Compound  Symmetry  Theory  Shear modulus of elasticity [GPa]  Elastic modulus (E) [GPa]
CdNiTi2O7  Cmcm  r2SCAN meta-GGA  110  283